Computed values

When BaGeSiS₄ (P2₁/m) is calculated with r2SCAN+rVV10, the average atomic basin volume of barium from Bader analysis is 26.6 Å³, the average atomic basin volume of germanium from Bader analysis is 21.4 Å³, the average atomic basin volume of silicon from Bader analysis is 5.5 Å³ and the average atomic basin volume of sulfur from Bader analysis is 31.0 Å³.
We ran DFT (r2SCAN) on AuCuLa₂ (Pmn2₁) and found that its average atomic basin volume of lanthanum from Bader analysis is 25.3 Å³, its average atomic basin volume of copper from Bader analysis is 23.9 Å³ and its average atomic basin volume of gold from Bader analysis is 31.2 Å³.
When WUKO₆ (Imma) is calculated with r2SCAN+U, the average atomic basin volume of potassium from Bader analysis is 25.7 Å³, the average atomic basin volume of uranium from Bader analysis is 15.5 Å³, the average atomic basin volume of tungsten from Bader analysis is 8.5 Å³ and the average atomic basin volume of oxygen from Bader analysis is 16.9 Å³.
We ran DFT (r2SCAN) on ordered Mg₀.₈Zn₀.₂Ag (P4/mmm) and found that its average atomic basin volume of magnesium from Bader analysis is 6.2 Å³, its average atomic basin volume of silver from Bader analysis is 27.1 Å³ and its average atomic basin volume of zinc from Bader analysis is 14.3 Å³.
When UKRbBr₆ (P3̄1c) is calculated with r2SCAN+U, the average atomic basin volume of rubidium from Bader analysis is 30.6 Å³, the average atomic basin volume of potassium from Bader analysis is 22.8 Å³, the average atomic basin volume of uranium from Bader analysis is 20.2 Å³ and the average atomic basin volume of bromine from Bader analysis is 45.0 Å³.
We ran DFT (r2SCAN) on HoAs (Fm-3m) and found that its average atomic basin volume of holmium from Bader analysis is 16.3 Å³ and its average atomic basin volume of arsenic from Bader analysis is 31.8 Å³.
When Tl₂Mg₆Ba (P4/mmm) is calculated with DFT (r2SCAN), the average atomic basin volume of barium from Bader analysis is 30.6 Å³, the average atomic basin volume of magnesium from Bader analysis is 18.9 Å³ and the average atomic basin volume of thallium from Bader analysis is 49.3 Å³.
We ran r2SCAN+U on AmUSr₂O₆ (P2₁/c) and found that its average atomic basin volume of strontium from Bader analysis is 17.2 Å³, its average atomic basin volume of uranium from Bader analysis is 15.4 Å³, its average atomic basin volume of americium from Bader analysis is 17.7 Å³ and its average atomic basin volume of oxygen from Bader analysis is 15.3 Å³.